Calculated properties

Formula  Space group  Functional  Result
Fe9Mn3C4  #1  r²SCAN  resistivity times mean free path along worst axis 25.8 ×10⁻¹⁶ Ω m²; spin polarisation of current 57 %
IrRh2Cr  #40  r²SCAN  resistivity times mean free path along worst axis 14.9 ×10⁻¹⁶ Ω m²
InPd4Nb  #12  r²SCAN  resistivity times mean free path along worst axis 20.8 ×10⁻¹⁶ Ω m²
CoCaN3  #51  r²SCAN  resistivity times mean free path along worst axis 35.4 ×10⁻¹⁶ Ω m²
Hg3Tb  #194  r²SCAN  resistivity times mean free path along worst axis 15.5 ×10⁻¹⁶ Ω m²
CuPt4Ca2As3  #115  r²SCAN  resistivity times mean free path along worst axis 24.5 ×10⁻¹⁶ Ω m²
ZnRhMgSr  #160  r²SCAN  resistivity times mean free path along worst axis 32.0 ×10⁻¹⁶ Ω m²
InPt2Ca6  #71  r²SCAN  resistivity times mean free path along worst axis 56.9 ×10⁻¹⁶ Ω m²; spin polarisation of current -15 %
CrTe2  Cmce  r2SCAN+rVV10  resistivity times mean free path along worst axis 46.4 ×10⁻¹⁶ Ω m²; spin polarisation of current 14 %
Sc6SbSe3  #11  r²SCAN  resistivity times mean free path along worst axis 54.7 ×10⁻¹⁶ Ω m²
ordered CuSn0.5Ge0.5As2  #82  r²SCAN  resistivity times mean free path along worst axis 17.8 ×10⁻¹⁶ Ω m²
PtSr2Br  #11  r2SCAN+rVV10  resistivity times mean free path along worst axis 103 ×10⁻¹⁶ Ω m²
PtRu3V2  #141  r²SCAN  resistivity times mean free path along worst axis 12.7 ×10⁻¹⁶ Ω m²
Ga3Pd2RhMg3  #189  r²SCAN  resistivity times mean free path along worst axis 14.4 ×10⁻¹⁶ Ω m²
ScRh3Ga2  P-3m1  r²SCAN  resistivity times mean free path along worst axis 24.1 ×10⁻¹⁶ Ω m²
ZnNi2Sc  #139  r²SCAN  resistivity times mean free path along worst axis 7.27 ×10⁻¹⁶ Ω m²
Bi3Sn2La  #26  r2SCAN+rVV10  resistivity times mean free path along worst axis 129 ×10⁻¹⁶ Ω m²
Ti5In  P-62m  r²SCAN  resistivity times mean free path along worst axis 21.6 ×10⁻¹⁶ Ω m²; spin polarisation of current 3 %
SnAuTi2  #139  r²SCAN  resistivity times mean free path along worst axis 123 ×10⁻¹⁶ Ω m²
SrFeAl9  P63/mmc  r²SCAN  resistivity times mean free path along worst axis 24.6 ×10⁻¹⁶ Ω m²
Pt3Rh2Ru  #11  r²SCAN  resistivity times mean free path along worst axis 8.96 ×10⁻¹⁶ Ω m²
Hf2GeAs  #123  r²SCAN  resistivity times mean free path along worst axis 14.9 ×10⁻¹⁶ Ω m²
Pd2Rh5Cr  #139  r²SCAN  resistivity times mean free path along worst axis 7.81 ×10⁻¹⁶ Ω m²; spin polarisation of current 28 %
In2IrNi  #123  r²SCAN  resistivity times mean free path along worst axis 16.1 ×10⁻¹⁶ Ω m²